Simulation summary

## a (001) superlattice of perovskite SrZrO3 and BaZrO3, 1 and 1 cation planes in turn, stress-free
DFT-PBEsol results
remark: not checked against measurements
excess energy over a mechanical mixture of 0.5 perovskite SrZrO3 and 0.5 perovskite BaZrO3: 47.5 meV per formula unit